Calculated properties

Zn3Ga3Te2SeI3 (space group P31m) was studied in rVV10, where its volume equals 31.2 Å³/atom.
Zr4CuAg (space group P4/mmm) (on the lattice of Zr4AuAg) was studied in HSE06, where its calculated band gap equals 0.00 eV.